Calculated properties

With r²SCAN, we obtain for Cr1 Cu1 Ga2 Ir4 (P4/mmm) a partial DOS of Cr 3d states at EF per eV and Cr atom of 0.44, a partial DOS of Ir 5d states at EF per eV and Ir atom of 0.33, a partial DOS of Cu 3d states at EF per eV and Cu atom of 0.30, a partial DOS of Ga 4s states at EF per eV and Ga atom of 0.016 and a partial DOS of Ga 4p states at EF per eV and Ga atom of 0.068.